* tin adatom on copper (100): r²SCAN+rVV10 (remark: this method missed its lab check on metal adatoms) adsorption energy from the free atom (negative if bound) -4.024 eV